| Compound | Functional | Length of the breaking C-Si bond in the transition state [Å] | Imaginary frequency of the transition state (magnitude, rigid slab) [1/cm] | net atomic Bader charges summed over the adsorbate in the transition state [e] | Zero-point energy contribution to the forward activation barrier [eV] |
|---|---|---|---|---|---|
| the reaction cyclo[C(CH2CH3)(SiI2)CHCHCHCH]* → (EtCp)* + SiI2* on Co/Si-terminated CoSi2(110) | rev-vdW-DF2 | 2.58 | 99 | -0.26 | -0.05 |